Computed values

Bi₂O₂Se in C2/c, (001)-oriented surface, 11.5 Å thick layer by r²SCAN → ionization energy 6.26 eV; vs experiment: Bi2O2Se (I4/mmm): ionisation energy = 5.1 eV (n-type, valence band level)